First-principles data

Formula & Symmetry & Case & Method & Remark & Result \\
\hline
amorphous In-Ga-O with In:Ga = 1:5 & - & O atom (bonded to 4 Ga; 2.75 Å from the defect) at an O vacancy (charge +2; the missing O was bonded to 1 In and 2 Ga; nearest metals Ga at 2.2 Å, In at 2.3 Å, Ga at 2.7 Å, Ga at 2.9 Å and Ga at 3.3 Å) & r²SCAN & not checked against measurements; a learned potential made the glass; without the cell's charged background, about 0.2 eV higher per unit of positive charge; with the core hole its sign may differ & initial-state O 1s binding-energy shift (relative to its element's mean in the defect-free film) 0.35 eV; initial-state O 1s binding-energy shift (relative to the same atom without the defect) 0.33 eV \\
antipolar orthorhombic (Pbca) HfO2 with Ca on 3.12% of the cation sites and W on 3.12% of the cation sites & - & stress-free, one quasi-random Hf30CaWO64 cell & r²SCAN & not checked against measurements & shortest edge of the pseudocubic cell 5.011 Å; middle edge of the pseudocubic cell 5.069 Å; longest edge of the pseudocubic cell 5.230 Å \\
bixbyite In2O3 & Ia-3 & Ga on In's site next to Mo on In's site, charge +1, spin 1, on the In site with 6 O at a mean 2.18 Å and the In site with 6 O at a mean 2.19 Å, about C1 symmetry, nucleus: O with 1 Mo at 2.00 Å, 1 Ga at 2.24 Å and 2 In at 2.24 to 2.27 Å, 2.0 Å from the atom with the most spin & r²SCAN on HSE06 geometries & the sign means little, as η is near 1 & quadrupole coupling eQVzz/h of ¹⁷O 2.60 MHz \\
reaction [Zr(OH)4(H2O)2] + C6H13NO4 ⇌ [Zr(C6H10NO4)(OH)(H2O)2] + 3 H2O in aqueous solution & - & ligand, in any protonation state: bicinate & PBE0-D3(BJ)/SMD//B3LYP-D4 with no outer waters & not checked against measurements, and ωB97M-V/SMD's mean absolute error on binding constants is 9.3 log units & log10 of the equilibrium constant at 25 °C 8.3 \\